Relaxed structures from a DFT study of an adlayer of tmeda on Al-terminated Ni2Al3(10-11)

They can include metastable forms and reference structures, such as a clean host or a free molecule. Learned potentials proposed many of the starting structures, and made any amorphous part.

A slab (Al60C12H32N4Ni30), relaxed in rev-vdW-DF2 with the first 50 atoms held:
138
Lattice="11.7163 0 0 -5.5533 10.3166 0 0 0 30" pbc="T T F"
Al 5.361 1.13 6
Al 1.908 3.193 6
Al -1.546 5.256 6
Al 6.716 7.32 6
Al 3.262 9.383 6
Al 2.685 0.572 6.107
Al 8.154 1.882 6.054
Al -0.769 2.635 6.107
Al 4.7 3.946 6.054
Al 7.493 4.698 6.107
Al 1.246 6.009 6.054
Al 4.039 6.762 6.107
Al -2.208 8.072 6.054
Al 0.585 8.825 6.107
Al 6.055 10.136 6.054
Ni 9.837 0.777 7.418
Ni 6.383 2.841 7.418
Ni 2.929 4.904 7.418
Ni -0.524 6.967 7.418
Ni -3.978 9.031 7.418
Ni 7.162 0.221 7.528
Ni 3.708 2.284 7.528
Ni 0.254 4.348 7.528
Ni -3.2 6.411 7.528
Ni 5.063 8.474 7.528
Al 2.598 0.427 8.839
Al -0.856 2.49 8.839
Al 7.407 4.553 8.839
Al 3.953 6.617 8.839
Al 0.499 8.68 8.839
Al 5.391 1.179 8.892
Al 8.184 1.932 8.946
Al 1.937 3.243 8.892
Al 4.73 3.995 8.946
Al -1.517 5.306 8.892
Al 1.276 6.059 8.946
Al 6.746 7.369 8.892
Al -2.178 8.122 8.946
Al 3.292 9.433 8.892
Al 6.085 10.185 8.946
Ni 7.074 0.074 10.257
Ni 3.62 2.138 10.257
Ni 0.166 4.201 10.257
Ni -3.287 6.264 10.257
Ni 4.975 8.328 10.257
Ni 0.945 1.582 10.366
Ni 9.207 3.645 10.366
Ni 5.753 5.708 10.366
Ni 2.299 7.771 10.366
Ni -1.155 9.835 10.366
Al 4.645 3.866 11.641
Al 2.611 0.449 11.711
Al 8.104 1.782 11.694
Al -0.855 2.499 11.702
Al 7.41 4.548 11.686
Al -1.491 5.358 11.749
Al 1.191 5.908 11.684
Al 3.966 6.654 11.726
Al 6.788 7.42 11.74
Al -2.254 7.993 11.652
Al 0.506 8.683 11.691
Al 3.32 9.485 11.739
Al 5.99 10.043 11.693
Al 5.417 1.229 11.776
Al 1.962 3.284 11.757
Ni 0.853 1.405 13.177
Ni 9.086 3.46 13.215
Ni 5.643 5.543 13.152
Ni 2.184 7.574 13.191
Ni -1.252 9.665 13.165
Ni 9.904 0.872 13.318
Ni 6.484 2.923 13.323
Ni 2.956 5.004 13.29
Ni -0.442 7.061 13.314
Ni -3.95 9.156 13.313
Al -0.691 2.753 14.406
Al 1.897 3.193 14.426
Al 4.552 3.691 14.393
Al 7.56 4.889 14.379
Al -1.528 5.251 14.406
Al 6.618 7.382 14.395
Al -2.386 7.808 14.416
Al 0.68 8.973 14.394
Al 3.334 9.328 14.374
Al 2.767 0.666 14.462
Al 5.372 1.127 14.474
Al 4.06 6.788 14.5
Al 8.061 1.632 14.637
Al 1.137 5.824 14.652
Al 5.978 10.055 14.662
H 10.325 2.163 16.657
H 8.654 3.913 16.824
H 3.914 9.817 16.831
N 8.283 1.827 16.93
H 6.927 3.45 16.915
H 3.288 5.689 16.899
H 0.445 7.927 16.948
H 2.341 4.199 16.95
N 1.217 5.963 16.955
H 2.231 7.815 16.974
N 5.961 10.189 16.971
H 0.601 1.848 17.099
H -0.887 5.893 17.134
H 5.613 8.104 17.125
H -4.383 8.58 17.106
H 1.779 0.538 17.253
C 7.936 3.22 17.288
H -0.068 4.314 17.253
H 1.943 10.21 17.342
C 10.124 0.14 17.449
H 6.316 1.208 17.365
C 9.689 1.602 17.372
C 2.425 5.207 17.393
C 1.302 7.378 17.371
C 0.761 0.849 17.53
C -0.006 5.373 17.541
C 6.337 8.85 17.484
C 7.344 0.935 17.646
H 4.238 3.018 17.667
H 5.306 5.383 17.763
H 9.818 2.08 18.363
H 7.96 3.35 18.388
H 1.272 7.482 18.471
H 4.495 10.102 18.496
H 0.678 0.886 18.634
H -0.008 5.475 18.641
H 6.351 8.862 18.592
H 7.471 1.044 18.741
C 4.125 3.123 18.771
C 2.685 5.095 18.905
C 5.119 5.321 18.86
H 3.245 2.534 19.076
H 5.015 2.677 19.242
N 3.979 4.497 19.232
H 4.972 6.345 19.238
H 6.029 4.912 19.328
H 1.906 4.479 19.386
H 2.656 6.088 19.383

A slab (Al60C12H32N4Ni30), relaxed in rev-vdW-DF2 with the first 50 atoms held:
138
Lattice="11.7163 0 0 -5.5533 10.3166 0 0 0 30" pbc="T T F"
Al 5.361 1.13 6
Al 1.908 3.193 6
Al -1.546 5.256 6
Al 6.716 7.32 6
Al 3.262 9.383 6
Al 2.685 0.572 6.107
Al 8.154 1.882 6.054
Al -0.769 2.635 6.107
Al 4.7 3.946 6.054
Al 7.493 4.698 6.107
Al 1.246 6.009 6.054
Al 4.039 6.762 6.107
Al -2.208 8.072 6.054
Al 0.585 8.825 6.107
Al 6.055 10.136 6.054
Ni 9.837 0.777 7.418
Ni 6.383 2.841 7.418
Ni 2.929 4.904 7.418
Ni -0.524 6.967 7.418
Ni -3.978 9.031 7.418
Ni 7.162 0.221 7.528
Ni 3.708 2.284 7.528
Ni 0.254 4.348 7.528
Ni -3.2 6.411 7.528
Ni 5.063 8.474 7.528
Al 2.598 0.427 8.839
Al -0.856 2.49 8.839
Al 7.407 4.553 8.839
Al 3.953 6.617 8.839
Al 0.499 8.68 8.839
Al 5.391 1.179 8.892
Al 8.184 1.932 8.946
Al 1.937 3.243 8.892
Al 4.73 3.995 8.946
Al -1.517 5.306 8.892
Al 1.276 6.059 8.946
Al 6.746 7.369 8.892
Al -2.178 8.122 8.946
Al 3.292 9.433 8.892
Al 6.085 10.185 8.946
Ni 7.074 0.074 10.257
Ni 3.62 2.138 10.257
Ni 0.166 4.201 10.257
Ni -3.287 6.264 10.257
Ni 4.975 8.328 10.257
Ni 0.945 1.582 10.366
Ni 9.207 3.645 10.366
Ni 5.753 5.708 10.366
Ni 2.299 7.771 10.366
Ni -1.155 9.835 10.366
Al 1.191 5.929 11.641
Al 2.605 0.43 11.69
Al 5.419 1.232 11.739
Al 8.09 1.79 11.693
Al -0.842 2.512 11.711
Al 4.651 3.845 11.694
Al 7.408 4.562 11.702
Al 3.956 6.611 11.685
Al 6.771 7.422 11.749
Al -2.263 7.971 11.684
Al 0.511 8.717 11.725
Al 3.334 9.484 11.74
Al 6.009 10.057 11.652
Al 1.964 3.292 11.776
Al -1.492 5.348 11.758
Ni 0.847 1.413 13.165
Ni 9.116 3.469 13.177
Ni 5.633 5.525 13.214
Ni 2.189 7.606 13.153
Ni -1.27 9.639 13.19
Ni 9.866 0.903 13.314
Ni 6.45 2.936 13.318
Ni 3.03 4.987 13.323
Ni -0.497 7.068 13.29
Ni -3.896 9.125 13.314
Al 2.78 0.72 14.393
Al 5.431 1.077 14.375
Al 7.572 4.817 14.406
Al -1.557 5.257 14.428
Al 1.098 5.754 14.393
Al 4.108 6.953 14.378
Al 6.736 7.315 14.407
Al 3.166 9.445 14.396
Al 5.878 9.872 14.417
Al -0.686 2.731 14.462
Al 1.92 3.19 14.474
Al 0.608 8.855 14.496
Al 4.609 3.699 14.639
Al 8.077 1.802 14.662
Al -2.315 7.889 14.652
H 6.876 4.229 16.658
H 6.012 1.569 16.831
H 5.212 5.983 16.823
N 4.834 3.899 16.931
H 3.484 5.526 16.916
H -0.155 7.789 16.892
H -3.03 9.986 16.947
N 8.06 1.936 16.971
H -1.081 6.285 16.954
N -2.229 8.034 16.955
H -1.242 9.9 16.97
H 9.428 0.322 17.107
H 8.869 3.908 17.1
H 7.385 7.932 17.139
H 2.152 10.169 17.124
H 4.042 1.968 17.348
H 10.043 2.595 17.255
C 4.492 5.293 17.288
H 8.227 6.366 17.259
C 6.671 2.206 17.449
H 2.866 3.287 17.368
C 6.239 3.67 17.373
C -1.009 7.296 17.392
C -2.164 9.45 17.369
C 8.432 0.595 17.484
C 9.026 2.909 17.531
C -3.442 7.426 17.545
C 3.892 3.011 17.649
H 0.817 5.117 17.67
H 1.874 7.487 17.748
H 6.37 4.148 18.364
H 4.517 5.424 18.389
H 6.594 1.852 18.496
H -2.194 9.555 18.469
H 8.445 0.606 18.592
H 8.943 2.946 18.636
H -3.443 7.53 18.645
H 4.02 3.121 18.744
C 0.706 5.228 18.774
C 1.692 7.43 18.847
C -0.74 7.195 18.902
H -0.172 4.639 19.084
H 1.598 4.786 19.245
N 0.557 6.603 19.227
H 1.544 8.455 19.221
H 2.606 7.026 19.312
H -1.515 6.58 19.392
H -0.77 8.192 19.374

A slab (Al60C18H48N6Ni30), relaxed in rev-vdW-DF2 with the first 50 atoms held:
162
Lattice="11.7163 0 0 -5.5533 10.3166 0 0 0 30" pbc="T T F"
Al 5.361 1.13 6
Al 1.908 3.193 6
Al -1.546 5.256 6
Al 6.716 7.32 6
Al 3.262 9.383 6
Al 2.685 0.572 6.107
Al 8.154 1.882 6.054
Al -0.769 2.635 6.107
Al 4.7 3.946 6.054
Al 7.493 4.698 6.107
Al 1.246 6.009 6.054
Al 4.039 6.762 6.107
Al -2.208 8.072 6.054
Al 0.585 8.825 6.107
Al 6.055 10.136 6.054
Ni 9.837 0.777 7.418
Ni 6.383 2.841 7.418
Ni 2.929 4.904 7.418
Ni -0.524 6.967 7.418
Ni -3.978 9.031 7.418
Ni 7.162 0.221 7.528
Ni 3.708 2.284 7.528
Ni 0.254 4.348 7.528
Ni -3.2 6.411 7.528
Ni 5.063 8.474 7.528
Al 2.598 0.427 8.839
Al -0.856 2.49 8.839
Al 7.407 4.553 8.839
Al 3.953 6.617 8.839
Al 0.499 8.68 8.839
Al 5.391 1.179 8.892
Al 8.184 1.932 8.946
Al 1.937 3.243 8.892
Al 4.73 3.995 8.946
Al -1.517 5.306 8.892
Al 1.276 6.059 8.946
Al 6.746 7.369 8.892
Al -2.178 8.122 8.946
Al 3.292 9.433 8.892
Al 6.085 10.185 8.946
Ni 7.074 0.074 10.257
Ni 3.62 2.138 10.257
Ni 0.166 4.201 10.257
Ni -3.287 6.264 10.257
Ni 4.975 8.328 10.257
Ni 0.945 1.582 10.366
Ni 9.207 3.645 10.366
Ni 5.753 5.708 10.366
Ni 2.299 7.771 10.366
Ni -1.155 9.835 10.366
Al 8.12 1.804 11.624
Al 1.202 5.94 11.621
Al -2.255 7.998 11.613
Al 6.013 10.059 11.617
Al 5.433 1.242 11.714
Al -0.828 2.529 11.738
Al 1.964 3.296 11.745
Al 4.641 3.858 11.684
Al 7.418 4.564 11.716
Al 3.963 6.644 11.732
Al 0.522 8.723 11.741
Al 2.629 0.481 11.758
Al -1.504 5.356 11.761
Al 6.763 7.398 11.771
Al 3.328 9.465 11.773
Ni 0.805 1.382 13.217
Ni 9.113 3.415 13.222
Ni 5.643 5.525 13.231
Ni 2.145 7.577 13.237
Ni -3.943 9.091 13.236
Ni -1.273 9.612 13.215
Ni 9.877 0.872 13.26
Ni 6.386 2.95 13.29
Ni 3.023 4.958 13.281
Ni -0.461 7.046 13.253
Al 5.227 1.155 14.341
Al 7.89 1.517 14.328
Al 1.051 5.594 14.317
Al -2.414 7.715 14.329
Al 5.843 9.794 14.334
Al 2.008 3.084 14.402
Al 7.572 4.762 14.439
Al -1.556 5.215 14.442
Al 2.649 0.523 14.545
Al 4.049 6.839 14.479
Al 6.697 7.29 14.493
Al 3.226 9.353 14.467
Al -0.73 2.657 14.603
Al 0.571 8.854 14.606
Al 4.617 3.817 14.678
H 8.761 2.935 16.604
H 0.375 6.534 16.602
H 6.69 4.635 16.848
H -1.363 9.761 16.82
H 11.244 0.444 16.879
H 0.95 1.515 16.921
N -0.92 2.498 16.875
H -1.618 7.997 16.9
N 0.405 8.607 16.89
H 9.124 1.238 16.988
H 4.282 1.809 17.029
H 6.024 2.206 17.043
N 4.744 3.871 17.045
H 0.573 3.964 17.043
H 4.797 6.528 17.024
H 6.557 0.299 17.067
H 1.946 7.207 17.081
H -1.08 4.574 17.248
C -0.07 1.37 17.314
C 9.371 2.278 17.257
H 2.701 3.492 17.284
H 3.116 5.219 17.262
C 0.864 7.25 17.293
C -1 8.828 17.279
H 2.302 9.436 17.292
C 5.042 2.484 17.448
H 5.47 8.704 17.417
C -0.405 3.738 17.489
C 1.246 9.648 17.523
C 3.437 4.234 17.625
C 5.854 4.712 17.573
N 6.683 7.035 17.702
C 5.51 6.176 17.797
H -4.547 9.07 17.833
C 6.323 8.398 18.043
H 8.231 5.648 18.062
H -0.052 1.296 18.413
H -3.111 7.339 18.449
H -1.103 8.897 18.378
H 6.2 4.269 18.528
C 7.817 6.575 18.486
H 5.061 2.4 18.555
H -0.311 3.616 18.583
H 1.083 9.663 18.612
C 8.965 2.612 18.695
H 3.478 4.228 18.732
C 0.525 6.769 18.705
H 7.866 2.421 18.769
H 0.883 5.713 18.773
H 5.016 6.297 18.792
H -0.571 6.723 18.817
H 9.525 0.016 18.865
H 9.093 3.694 18.861
H 2.981 7.778 18.994
H 6.037 8.503 19.118
H 7.555 6.403 19.558
C 9.339 0.51 19.829
N 9.689 1.919 19.757
N 1.052 7.555 19.82
C 2.498 7.438 19.921
H 8.268 0.356 20.095
H 2.821 6.388 20.11
H 9.96 0.011 20.589
H 2.866 8.064 20.747
C 9.47 2.57 21.039
H -1.914 3.618 20.989
H -0.672 7.304 20.996
C 0.416 7.156 21.066
H 8.398 2.56 21.346
H 0.606 6.086 21.319
H 10.052 2.059 21.82
H 0.798 7.773 21.893

A slab (Al60C18H48N6Ni30), relaxed in rev-vdW-DF2 with the first 50 atoms held:
162
Lattice="11.7163 0 0 -5.5533 10.3166 0 0 0 30" pbc="T T F"
Al 5.361 1.13 6
Al 1.908 3.193 6
Al -1.546 5.256 6
Al 6.716 7.32 6
Al 3.262 9.383 6
Al 2.685 0.572 6.107
Al 8.154 1.882 6.054
Al -0.769 2.635 6.107
Al 4.7 3.946 6.054
Al 7.493 4.698 6.107
Al 1.246 6.009 6.054
Al 4.039 6.762 6.107
Al -2.208 8.072 6.054
Al 0.585 8.825 6.107
Al 6.055 10.136 6.054
Ni 9.837 0.777 7.418
Ni 6.383 2.841 7.418
Ni 2.929 4.904 7.418
Ni -0.524 6.967 7.418
Ni -3.978 9.031 7.418
Ni 7.162 0.221 7.528
Ni 3.708 2.284 7.528
Ni 0.254 4.348 7.528
Ni -3.2 6.411 7.528
Ni 5.063 8.474 7.528
Al 2.598 0.427 8.839
Al -0.856 2.49 8.839
Al 7.407 4.553 8.839
Al 3.953 6.617 8.839
Al 0.499 8.68 8.839
Al 5.391 1.179 8.892
Al 8.184 1.932 8.946
Al 1.937 3.243 8.892
Al 4.73 3.995 8.946
Al -1.517 5.306 8.892
Al 1.276 6.059 8.946
Al 6.746 7.369 8.892
Al -2.178 8.122 8.946
Al 3.292 9.433 8.892
Al 6.085 10.185 8.946
Ni 7.074 0.074 10.257
Ni 3.62 2.138 10.257
Ni 0.166 4.201 10.257
Ni -3.287 6.264 10.257
Ni 4.975 8.328 10.257
Ni 0.945 1.582 10.366
Ni 9.207 3.645 10.366
Ni 5.753 5.708 10.366
Ni 2.299 7.771 10.366
Ni -1.155 9.835 10.366
Al 8.121 1.805 11.627
Al 1.2 5.941 11.622
Al -2.249 8 11.611
Al 6.009 10.062 11.617
Al 5.432 1.239 11.726
Al -0.828 2.534 11.746
Al 1.964 3.298 11.744
Al 4.64 3.854 11.683
Al 7.415 4.556 11.704
Al 3.964 6.65 11.737
Al 0.522 8.724 11.747
Al 2.632 0.482 11.755
Al -1.506 5.355 11.766
Al 6.769 7.404 11.753
Al 3.327 9.466 11.771
Ni 0.81 1.384 13.219
Ni 9.114 3.412 13.238
Ni 5.64 5.524 13.204
Ni 2.145 7.578 13.242
Ni -3.942 9.099 13.221
Ni -1.276 9.611 13.226
Ni 9.874 0.87 13.262
Ni 6.392 2.955 13.294
Ni 3.027 4.958 13.283
Ni -0.463 7.045 13.258
Al 7.884 1.51 14.331
Al 1.062 5.603 14.32
Al -2.437 7.691 14.317
Al 5.852 9.813 14.345
Al 5.222 1.163 14.363
Al 2.01 3.088 14.399
Al 7.581 4.803 14.408
Al -1.532 5.198 14.449
Al 6.664 7.314 14.44
Al 2.65 0.524 14.543
Al 4.046 6.829 14.498
Al 3.229 9.348 14.466
Al -0.731 2.628 14.625
Al 0.564 8.855 14.617
Al 4.634 3.829 14.682
H 8.769 2.88 16.573
H 0.445 6.525 16.594
H 5.618 5.918 16.84
H -1.461 9.652 16.817
H 0.931 1.409 16.942
N -0.921 2.427 16.887
H -1.623 7.871 16.909
N 0.367 8.596 16.89
H 11.211 0.347 16.953
H 9.108 1.189 17.003
N 4.783 4.009 16.999
H 6.8 4.604 17.011
H 6.381 0.321 17.101
H 4.339 1.956 17.137
H 6.079 2.362 17.139
H 2.705 3.731 17.12
H 0.589 3.877 17.074
H 3.237 5.437 17.137
H 1.979 7.278 17.077
C -0.087 1.289 17.346
C 9.36 2.232 17.252
H -1.061 4.508 17.254
C 0.896 7.263 17.288
C -1.05 8.739 17.277
H 2.209 9.544 17.292
C 5.835 4.986 17.392
H 7.484 7.03 17.425
C 5.093 2.664 17.517
C -0.398 3.665 17.505
C 3.464 4.426 17.509
C 1.144 9.68 17.534
H -0.057 1.25 18.447
H -1.155 8.808 18.375
C 7.436 7.168 18.517
H 5.092 2.637 18.623
H -0.323 3.546 18.601
H 3.436 4.413 18.614
H 0.993 9.665 18.625
H 7.835 2.399 18.738
C 8.931 2.61 18.672
H 0.964 5.707 18.747
C 0.581 6.755 18.696
H 6.611 7.886 18.742
H 9.025 3.7 18.804
H -0.512 6.681 18.818
H -3.333 7.622 18.84
H 9.531 0.019 18.921
C 5.971 5.274 18.89
H 3.027 7.786 18.972
H 5.135 5.932 19.23
N 7.26 5.891 19.203
H 5.907 4.342 19.477
N 9.652 1.952 19.759
N 1.102 7.544 19.812
C 9.32 0.541 19.866
C 2.551 7.452 19.906
H 8.245 0.379 20.115
H 2.89 6.409 20.11
C 7.394 6.063 20.641
H 9.931 0.074 20.653
H 2.913 8.094 20.722
H 9.727 3.688 20.939
H -3.328 6.475 20.875
C 9.417 2.635 21.02
H -0.609 7.261 20.998
H 7.293 5.091 21.148
H 6.628 6.755 21.064
C 0.482 7.13 21.061
H 8.343 2.614 21.323
H 0.69 6.062 21.308
H 10.003 2.157 21.818
H 0.859 7.75 21.887

A slab (Al60C18H48N6Ni30), relaxed in rev-vdW-DF2 with the first 50 atoms held:
162
Lattice="11.7163 0 0 -5.5533 10.3166 0 0 0 30" pbc="T T F"
Al 5.361 1.13 6
Al 1.908 3.193 6
Al -1.546 5.256 6
Al 6.716 7.32 6
Al 3.262 9.383 6
Al 2.685 0.572 6.107
Al 8.154 1.882 6.054
Al -0.769 2.635 6.107
Al 4.7 3.946 6.054
Al 7.493 4.698 6.107
Al 1.246 6.009 6.054
Al 4.039 6.762 6.107
Al -2.208 8.072 6.054
Al 0.585 8.825 6.107
Al 6.055 10.136 6.054
Ni 9.837 0.777 7.418
Ni 6.383 2.841 7.418
Ni 2.929 4.904 7.418
Ni -0.524 6.967 7.418
Ni -3.978 9.031 7.418
Ni 7.162 0.221 7.528
Ni 3.708 2.284 7.528
Ni 0.254 4.348 7.528
Ni -3.2 6.411 7.528
Ni 5.063 8.474 7.528
Al 2.598 0.427 8.839
Al -0.856 2.49 8.839
Al 7.407 4.553 8.839
Al 3.953 6.617 8.839
Al 0.499 8.68 8.839
Al 5.391 1.179 8.892
Al 8.184 1.932 8.946
Al 1.937 3.243 8.892
Al 4.73 3.995 8.946
Al -1.517 5.306 8.892
Al 1.276 6.059 8.946
Al 6.746 7.369 8.892
Al -2.178 8.122 8.946
Al 3.292 9.433 8.892
Al 6.085 10.185 8.946
Ni 7.074 0.074 10.257
Ni 3.62 2.138 10.257
Ni 0.166 4.201 10.257
Ni -3.287 6.264 10.257
Ni 4.975 8.328 10.257
Ni 0.945 1.582 10.366
Ni 9.207 3.645 10.366
Ni 5.753 5.708 10.366
Ni 2.299 7.771 10.366
Ni -1.155 9.835 10.366
Al 8.12 1.804 11.624
Al 1.202 5.94 11.621
Al -2.255 7.999 11.613
Al 6.013 10.059 11.616
Al 5.433 1.242 11.714
Al -0.829 2.529 11.738
Al 1.964 3.297 11.745
Al 4.641 3.858 11.685
Al 7.418 4.564 11.716
Al 3.963 6.644 11.732
Al 0.522 8.723 11.742
Al 2.63 0.482 11.759
Al -1.504 5.356 11.762
Al 6.763 7.399 11.77
Al 3.328 9.464 11.774
Ni 0.805 1.382 13.218
Ni 9.113 3.416 13.221
Ni 5.643 5.526 13.23
Ni 2.144 7.577 13.237
Ni -3.944 9.091 13.236
Ni -1.273 9.612 13.216
Ni 9.876 0.873 13.26
Ni 6.386 2.951 13.291
Ni 3.024 4.959 13.282
Ni -0.461 7.046 13.252
Al 5.226 1.155 14.341
Al 7.891 1.519 14.329
Al 1.05 5.592 14.315
Al -2.415 7.715 14.327
Al 5.842 9.794 14.333
Al 2.012 3.083 14.401
Al 7.572 4.764 14.438
Al -1.557 5.216 14.443
Al 2.648 0.521 14.547
Al 4.05 6.841 14.477
Al 6.696 7.292 14.492
Al 3.224 9.354 14.47
Al -0.73 2.659 14.601
Al 0.569 8.853 14.607
Al 4.62 3.82 14.679
H 8.769 2.974 16.603
H 0.408 6.526 16.596
H -1.385 9.726 16.817
H 11.209 0.442 16.872
H 0.934 1.488 16.914
N -0.919 2.503 16.871
H 6.692 4.657 16.854
H -1.615 7.958 16.898
N 0.4 8.599 16.889
H 9.105 1.272 16.992
H 4.312 1.807 17.026
H 6.051 2.224 17.039
H 0.599 3.945 17.033
N 4.752 3.874 17.047
H 4.79 6.535 17.022
H 6.519 0.299 17.072
H 1.963 7.224 17.09
H -1.043 4.581 17.246
C -0.088 1.361 17.307
C 9.37 2.309 17.257
H 2.714 3.473 17.288
H 3.112 5.206 17.267
C 0.878 7.249 17.292
C -1.01 8.799 17.277
H 2.283 9.458 17.295
C 5.066 2.49 17.447
H 5.445 8.713 17.421
C -0.381 3.734 17.483
C 1.224 9.652 17.526
C 3.443 4.223 17.628
C 5.854 4.726 17.578
N 6.665 7.052 17.722
C 5.497 6.186 17.802
H -4.58 9.09 17.86
H 8.217 5.675 18.103
C 6.292 8.412 18.058
H -0.071 1.285 18.407
H -1.114 8.867 18.376
H 6.202 4.285 18.533
C 7.792 6.6 18.52
H -3.14 7.369 18.492
H 5.086 2.403 18.552
H -0.283 3.61 18.576
H 1.06 9.662 18.615
C 8.975 2.654 18.695
H 3.485 4.217 18.735
C 0.534 6.758 18.7
H 7.873 2.484 18.773
H 0.913 5.709 18.77
H 4.991 6.301 18.792
H -0.562 6.689 18.799
H 9.485 0.047 18.871
H 9.125 3.733 18.857
H 2.965 7.815 19.02
H 5.991 8.516 19.129
H 7.518 6.427 19.589
C 9.31 0.548 19.833
N 9.689 1.949 19.756
N 1.031 7.552 19.822
C 2.478 7.465 19.941
H 8.235 0.417 20.099
H 2.82 6.421 20.134
H 9.919 0.039 20.595
H 2.823 8.098 20.772
C 9.49 2.609 21.037
H -1.871 3.649 20.982
H -0.702 7.266 20.976
C 0.388 7.14 21.06
H 8.419 2.624 21.349
H 0.595 6.073 21.313
H 10.063 2.088 21.817
H 0.746 7.763 21.892

A slab (Al60C18H48N6Ni30), relaxed in rev-vdW-DF2 with the first 50 atoms held:
162
Lattice="11.7163 0 0 -5.5533 10.3166 0 0 0 30" pbc="T T F"
Al 5.361 1.13 6
Al 1.908 3.193 6
Al -1.546 5.256 6
Al 6.716 7.32 6
Al 3.262 9.383 6
Al 2.685 0.572 6.107
Al 8.154 1.882 6.054
Al -0.769 2.635 6.107
Al 4.7 3.946 6.054
Al 7.493 4.698 6.107
Al 1.246 6.009 6.054
Al 4.039 6.762 6.107
Al -2.208 8.072 6.054
Al 0.585 8.825 6.107
Al 6.055 10.136 6.054
Ni 9.837 0.777 7.418
Ni 6.383 2.841 7.418
Ni 2.929 4.904 7.418
Ni -0.524 6.967 7.418
Ni -3.978 9.031 7.418
Ni 7.162 0.221 7.528
Ni 3.708 2.284 7.528
Ni 0.254 4.348 7.528
Ni -3.2 6.411 7.528
Ni 5.063 8.474 7.528
Al 2.598 0.427 8.839
Al -0.856 2.49 8.839
Al 7.407 4.553 8.839
Al 3.953 6.617 8.839
Al 0.499 8.68 8.839
Al 5.391 1.179 8.892
Al 8.184 1.932 8.946
Al 1.937 3.243 8.892
Al 4.73 3.995 8.946
Al -1.517 5.306 8.892
Al 1.276 6.059 8.946
Al 6.746 7.369 8.892
Al -2.178 8.122 8.946
Al 3.292 9.433 8.892
Al 6.085 10.185 8.946
Ni 7.074 0.074 10.257
Ni 3.62 2.138 10.257
Ni 0.166 4.201 10.257
Ni -3.287 6.264 10.257
Ni 4.975 8.328 10.257
Ni 0.945 1.582 10.366
Ni 9.207 3.645 10.366
Ni 5.753 5.708 10.366
Ni 2.299 7.771 10.366
Ni -1.155 9.835 10.366
Al 8.114 1.807 11.625
Al 1.198 5.941 11.615
Al -2.265 7.998 11.627
Al 6.023 10.057 11.617
Al 5.43 1.238 11.717
Al -0.826 2.526 11.733
Al 1.964 3.298 11.741
Al 4.643 3.858 11.683
Al 7.42 4.568 11.72
Al 3.957 6.632 11.713
Al 0.52 8.724 11.738
Al 3.335 9.474 11.749
Al 2.632 0.484 11.774
Al -1.503 5.358 11.758
Al 6.757 7.393 11.792
Ni 0.807 1.378 13.226
Ni 9.116 3.423 13.21
Ni 5.648 5.524 13.239
Ni 2.14 7.576 13.221
Ni -1.268 9.614 13.217
Ni 9.881 0.883 13.258
Ni 6.384 2.942 13.282
Ni 3.018 4.96 13.276
Ni -0.466 7.054 13.257
Ni -3.947 9.084 13.254
Al 5.24 1.141 14.35
Al 7.902 1.536 14.337
Al 1.03 5.574 14.297
Al 5.838 9.791 14.329
Al 2.013 3.077 14.394
Al 7.559 4.733 14.447
Al -1.585 5.241 14.437
Al 4.059 6.857 14.424
Al -2.395 7.755 14.371
Al 3.228 9.364 14.414
Al 2.653 0.511 14.582
Al -0.72 2.696 14.589
Al 6.71 7.274 14.558
Al 0.589 8.857 14.603
Al 4.604 3.795 14.659
H 8.79 3.128 16.613
H 2.111 7.105 16.69
H 6.632 4.637 16.834
H 0.442 6.46 16.784
H -1.257 9.542 16.805
H 11.144 0.547 16.922
H 0.906 1.536 16.932
N -0.912 2.612 16.895
H 4.574 6.421 16.857
N 0.611 8.562 16.887
H 9.082 1.428 17.038
H 4.409 1.723 17.035
H 6.122 2.234 16.993
N 4.726 3.811 17.026
H 0.642 4.018 17.017
H 2.525 9.412 17.041
H -1.322 7.808 17.132
H -0.984 4.695 17.221
C 1.135 7.213 17.192
H 5.139 8.734 17.196
H 6.746 0.244 17.282
C -0.114 1.452 17.342
C 9.374 2.462 17.282
H 2.724 3.278 17.315
H 3.006 5.033 17.276
C 5.135 2.452 17.427
N 6.455 7.117 17.369
C -0.781 8.733 17.394
C -0.339 3.84 17.477
C 5.773 4.737 17.528
H -4.862 9.166 17.478
C 1.531 9.54 17.5
C 3.409 4.077 17.633
H 8.125 5.841 17.629
C 5.349 6.193 17.62
C 6.053 8.463 17.749
H -3.303 7.568 17.888
C 7.69 6.759 18.052
H 1.252 7.073 18.28
H -0.082 1.391 18.442
H 5.189 2.381 18.534
H 6.106 4.384 18.525
H -0.239 3.743 18.574
H 4.897 6.397 18.62
H 1.601 9.369 18.587
C 8.983 2.845 18.711
H 3.479 4.083 18.739
H 7.876 2.705 18.788
H 5.857 8.538 18.844
H 9.46 0.228 18.936
H 9.157 3.924 18.853
H -1.112 6.453 18.919
C -0.955 9.103 18.868
H -2.052 9.227 19.045
H -0.515 10.099 19.038
H 7.542 6.64 19.149
N 9.672 2.144 19.792
N -0.35 8.191 19.837
C 9.269 0.75 19.883
C -1.033 6.91 19.915
H 8.184 0.643 20.124
H -2.06 7.001 20.337
H -0.458 6.225 20.558
H 9.847 0.245 20.671
H -1.89 3.859 20.996
C 9.461 2.823 21.06
H 0.328 9.736 21.089
C -0.259 8.807 21.151
H 8.385 2.854 21.355
H -1.258 9.056 21.578
H 0.247 8.123 21.847
H 10.017 2.308 21.857
